compound & symmetry & theory & formation energy per atom [eV per atom] \\
\hline
Hf2O7Pb2Sr & I4/mmm, tetragonal & WC & -2.7 \\
CuPt-ordered GaAlAs2 & R3m & RPA@r²SCAN & -0.5 \\